compound & theory & remark & reaction energy at infinite separation of the adsorbed species [eV] \\
\hline
splitting of chemisorbed Ru(C$_6$H$_6$) into a ruthenium adatom and adsorbed C$_6$H$_6$ on Ru(10$\bar{1}$1) & rev-vdW-DF2 & this method puts whole depositions too far uphill & -0.40 \\